{"formula": "wurtzite cadmium oxide(11-20) surface", "case": "3.6 Å thick film", "xc": "CHGNet 0.3.0 (machine-learned potential)", "specific surface energy [J m⁻²]": 0.46, "experimental value": "CdO (Fm-3m): mean surface energy = 0.5 J/m² (rough surface enthalpy from heat of dissolution of powder, heat of solution calorimetry)"}
{"formula": "Si2CGe(1 0 0) surface", "sg": "Pmn2_1, #31", "case": "10.1 Å thick film", "xc": "PBEsol", "CBM depth below vacuum [eV]": 4.63}
{"formula": "wurtzite ZnO", "sg": "P63mc", "case": "(10-10) surface, 8.4 Å film", "xc": "HSE06@PBE", "calculated band gap [eV]": 2.69, "experimental value": "bulk ZnO (P63mc): band gap = 3.4 eV (0 K)"}
{"formula": "Al3P2As", "sg": "P1", "case": "Ge substituting for As (site 1 of 2), 1 in 4", "xc": "SevenNet-0 (machine-learned potential)", "substitution energy E_sub [eV]": 1.11}